Computed values

crystal & space group & system & theory & remark & result \\
\hline
Ni-Cu-Al compound NiCu$_{10}$Al$_{3}$ & P3m1 & - & PET-OMat-S (machine-learned potential) & - & mean atomic volume 12 Å³ per atom \\
Sc-Mn-Ag compound Sc$_{3}$Mn$_{2}$Ag & P4/mmm & - & DFT-PBEsol & - & ΔH$_{f}$ 0.0 eV per atom \\
Sr-Ag-Bi compound Sr$_{2}$AgBi & Pm$\bar{3}$m & - & DFT-PBEsol & - & mean atomic volume 31 Å³ per atom \\
Ti$_{2}$MnIr$_{2}$CoAl$_{2}$ & P$\bar{4}$m2 & - & DFT-PBEsol & - & calculated energy band gap 0.0 eV \\
NiAs-type PtBi & - & - & r2SCAN+SOC & - & ΔH$_{f}$ -0.1 eV per atom \\
Rh-Co-Pt-Al compound Rh$_{4}$CoPtAl$_{6}$ & P4/mmm & - & PET-OMat-S (machine-learned potential) & - & ΔH$_{f}$ -1.0 eV per atom \\
K$_{3}$BiAs$_{6}$Se$_{12}$ & P$\bar{3}$ & - & DFT-HSE06 & - & m$_{e}$* 0.35 mₑ \\
tungsten oxide (WO$_{3}$) & Pbcn & -3% (001) biaxial strain, out-of-plane dimension fixed & DFT-PBEsol & doubtful & hole effective mass (harmonic mean over directions) 1.774 mₑ \\
Mo4RhPt & F-43m & - & DFT-PBEsol & - & ΔH$_{f}$ 0.2 eV per atom \\
Ga$_{7}$As$_{6}$Sb & R3m & (0001) plane strained biaxially by +3% & BEEF-vdW & - & mean atomic volume 26 Å³ per atom \\
Mg$_{2}$LuSbO$_{6}$ & C2/m & - & DFT-PBEsol & - & median ħω of optical transitions 8.848 eV \\
niobium chromium nitride (Nb$_{3}$CrN$_{4}$) & R$\bar{3}$m & - & SCAN+rVV10 & doubtful: it includes the strain energy of another functional's geometry & ΔH$_{f}$ -1.1 eV per atom \\